In₄Co₄BiSb₃ (space group P4̄3m, no. 215) by GGA-PBEsol -> bulk elastic modulus 102 GPa
SnCu (space group P6/mmm) by r²SCAN -> electronic DOS in a window of about ±0.2 eV centered on the Fermi energy 0.388 states/eV per atom, direction-averaged Drude plasma frequency 6.274 eV, Drude ħω_p (ab-plane component) 6.305 eV, Drude plasma energy ħω_p along the c axis 6.211 eV, ρ0λ averaged over transport directions 11.86 10⁻¹⁶ Ω m², in-plane ρλ product 11.71 10⁻¹⁶ Ω m²
Tl₂CuSbS₄ (space group I4̄2m, no. 121) by MS-B86bl -> theoretical band gap Eg 0.00 eV
ScInGaAl (space group Pmmm, no. 47) by HSE (remark: without LO-TO splitting) -> maximum zone-center phonon frequency (no LO-TO splitting) 284 cm-1
InBr₂I (space group P6₃/mmc, no. 194) by HSE -> theoretical smallest valence-to-conduction band gap at the same k-point 2.003 eV
Ta4WRe (space group P4/mmm) by HSE -> bulk elastic modulus 253 GPa
ZrPd3Au2 (space group Cmmm) by BEEF-vdW -> average volume per atom 17.3 Å3/atom
BaCrNiAs2 (space group I-4m2), +2.4% biaxial strain in the (100) plane by GGA-PBEsol -> magnetic moment per atom 0.39 Bohr magnetons per atom